## amorphous 4:2:3 indium-gallium-zinc oxide, O atom (bonded to 2 In and 2 Zn; 3.21 Å from the defect) at an O vacancy holding one H (charge -1; as H on metal; the missing O was bonded to 1 In, 1 Ga and 1 Zn; nearest metals Ga at 1.8 Å, Zn at 2.5 Å, In at 2.6 Å, Zn at 3.0 Å and In at 3.5 Å)
r2SCAN results
remark: not checked against measurements; a learned potential made the glass; it may ionize in a larger cell; metals trap two of the electrons, and in HSE06 such forms are almost never as stable as charge +1; without the cell's charged background, about 0.2 eV higher per unit of positive charge; with the core hole its sign may differ
initial-state O 1s binding-energy shift (relative to its element's mean in the defect-free film): 0.35 eV
initial-state O 1s binding-energy shift (relative to the same atom without the defect): 0.02 eV

## Y on Ta's site in amorphous TaC, mean over sites
PBEsol on r²SCAN geometries results
remark: not checked against measurements; a learned potential made the glass; some hops differ from the host atom's; sites were chosen for an easy hop of the host's atom
binding energy to a neighbouring Ta vacancy (positive if they attract): 0.70 eV

## amorphous Ga₂O₃, O atom (bonded to 3 Ga; 3.90 Å from the defect) at an O vacancy (charge +2; the missing O was bonded to 4 Ga; nearest metals Ga at 2.1 Å, Ga at 2.1 Å, Ga at 2.3 Å, Ga at 2.4 Å and Ga at 3.1 Å)
LAK on r²SCAN geometries results
remark: such values missed their lab check; a learned potential made the glass
quadrupole coupling C_Q of ¹⁷O: 5.47 MHz

## amorphous 2:1:3 indium-gallium-zinc oxide, O atom (bonded to 1 In and 2 Ga at 1.81 to 2.16 Å), pristine structure from quench run 4
LAK on r²SCAN geometries results
remark: such values missed their lab check; a learned potential made the glass
quadrupole coupling C_Q of ¹⁷O: 4.21 MHz

## zinc-blende ZnS(110), with one H₂S for each top Zn, a third of them split into SH and H, reaction S-H* + AlMe3 → S-AlMe2* + CH4 (first ligand exchange), surface cell area 1.22 nm²
transition-state theory on HSE06-D3(BJ)//r²SCAN+rVV10 results
remark: r2SCAN+rVV10 missed its lab check on barriers; the reference surface relaxed to a lower form
log10 of the rate constant of crossing the barrier in s⁻¹ (from the adsorbed state, 100 °C): 8.9
log10 of the rate constant of crossing the barrier in s⁻¹ (from the adsorbed state, 200 °C): 9.6
log10 of the rate constant of crossing the barrier in s⁻¹ (from the adsorbed state, 300 °C): 10.1
log10 of the rate constant of crossing the barrier in s⁻¹ (from the adsorbed state, 400 °C): 10.5

## gas-phase ligand-exchange reaction W(CH₃)₃Br₂ + Al(CH₃)₃ → W(CH₃)₄Br + Al(CH₃)₂Br
ωB97X-D3(BJ) results
W-Br distance (reacting bond in the first reactant): 2.45 Å
W-Br Mayer bond order (reacting bond in the first reactant): 1.05
Hirshfeld charge on the W in the first reactant: 0.54 e
Al-C distance (reacting bond in the second reactant): 1.96 Å
Al-C Mayer bond order (reacting bond in the second reactant): 1.05
Hirshfeld charge on the Al in the second reactant: 0.59 e

## third transition state in the aqueous cleavage of the Si-Si bond of Si(SiH3)(OH)2-SiH3 (a cluster model of silicon) by HF, 6 further explicit waters, etchant at 1 mol/L, associative path; at this point: H transfer
ωB97M-V/SMD//B3LYP-D4 results
intrinsic atomic orbital charge on the central Si: 1.56 e
intrinsic atomic orbital charge on the leaving Si: -0.11 e

## S diffusion along the Rh(111)/Ti-terminated TiN(111) coincidence interface, 16:13 coincidence cell, rotation angle 13.9°, TiN strained by -0.4% and -0.4%
PBEsol results
remark: the same calculation in r2SCAN missed its lab check; an idealized interface
migration barrier of the S interstitial or interstitialcy (along [-101]): 2.05 eV
migration barrier of the S interstitial or interstitialcy (along [1-21]): 2.05 eV

## amorphous Ga-Zn oxide (Ga:Zn = 1:2), Zn atom (neighbours O at 1.93, 1.98, 2.07 and 2.08 Å; nearest metal Zn at 2.81 Å), defect-free, quenched sample 6
r2SCAN results
remark: not checked against measurements; a learned potential made the glass
initial-state Zn 1s binding-energy shift (relative to its element's mean in the defect-free film): 0.51 eV

## gallium arsenide, Cr at the Ga position (Cr_Ga), charge q = 0, 2S = 3, n_def = 1×10²⁰ cm⁻³
HSE06 (partly with r²SCAN force constants) + T-matrix and Boltzmann transport results
remark: the same calculation in r2SCAN missed its lab check; leaves out scattering by the defect's spin or reorientation; rough, as its electronic state depends on the k-points; rough, as an atom is too loosely held to be harmonic
mean phonon-defect scattering rate from the mass change alone (0.5 THz): 0.00067 ns⁻¹
mean phonon-defect scattering rate from the mass change alone (1 THz): 0.013 ns⁻¹
mean phonon-defect scattering rate from the mass change alone (1.5 THz): 0.091 ns⁻¹
mean phonon-defect scattering rate from the mass change alone (2 THz): 0.66 ns⁻¹
mean phonon-defect scattering rate from the mass change alone (3 THz): 3.6 ns⁻¹
mean phonon-defect scattering rate from the mass change alone (4 THz): 0.54 ns⁻¹

## OH/NH-terminated β-Si₃N₄(0001) (6.0 OH/nm², 6.0 NH/nm²), etch step (*N)2(*NH)SiF + HF(g) → (*N)2SiF2···*NH2 (HF adding across the Si-N back bond (to *NH)), 1.50 nm² supercell
transition-state theory on HSE06-D3(BJ)//r²SCAN+rVV10 with a ωB97M-V cluster correction results
remark: r2SCAN+rVV10 missed its lab check on barriers; the surface is metastable, as it has a lower form
log10 of the rate constant of crossing the barrier in s⁻¹ (from the adsorbed state, 25 °C): -11.5
log10 of the rate constant of crossing the barrier in s⁻¹ (from the adsorbed state, 250 °C): -1.3
log10 of the rate constant of crossing the barrier in s⁻¹ (from the adsorbed state, 600 °C): 4.1

## alpha-AlF₃ (011̄2), 5-fold coordinated site, ligand transfer F* + Zn(C2H5)2 → C2H5* + ZnF(C2H5), which hands C2H5 to a top Al atom (originally bonded to 5 F), surface unit cell of 1.92 nm²
rev-vdW-DF2//r²SCAN+rVV10 results
remark: r2SCAN+rVV10 missed its lab check on barriers; a lower path may exist; the product has a lower form
overall barrier (largest rise from any state to a later one, desorption included): 2.61 eV